Simulation summary

r²SCAN gives O interstitial in low-density amorphous InGaZnO4 (5.53 g/cm³) (charge -1, with O bonded to Ga at 1.85 Å, Zn at 1.99 Å, In at 2.17 Å, Zn at 2.22 Å) (remark: a learned potential made the glass) a Bader charge of that O of -1.30 e.